Simulation summary

Task: estimate the r²SCAN+U, with HSE06's ε∞ result for wolframite nickel tungstate.
Answer: highest Γ-point phonon frequency including LO–TO splitting 902 cm⁻¹

Task: estimate the r²SCAN, with HSE06's ε∞ result for gadolinium borate (space group Pnma).
Answer: highest Γ-point phonon frequency including LO–TO splitting 1441 cm⁻¹

Q: What does r²SCAN, with HSE06's ε∞ give for CaAg3F6 (space group Cmmm)?
A: The highest Γ-point phonon frequency including LO–TO splitting is 486 cm⁻¹.

Q: What does r²SCAN+U, with HSE06's ε∞ give for BeCo2Al6O12 (space group R-3m)?
A: The highest Γ-point phonon frequency including LO–TO splitting is 985 cm⁻¹.